Simulation summary

hexagonal Mg2Ni (P6222) (-1.2% biaxial strain in the (11-20) plane) was studied in PET-OMat-S (machine-learned potential), where its elastic strain energy equals 2.035 meV/atom and its mean in-plane stress (negative in compression) equals -1.614 GPa.

cubic manganese silver oxide (Mn2AgO4) (Fd-3m, #227) was studied in PBE+U, where its volume equals 12.2 Å³ per atom.

tetragonal PbSeSnTe (P4/mmm, #123) (ε_biax = -2% in the (001) plane) was studied in PBE, where its volume equals 30.7 Å³ per atom.

monoclinic zirconium titanium oxide (ZrTi3O8) (P2/m, #10) was studied in PBE, where its theoretical E_g^dir equals 2.004 eV.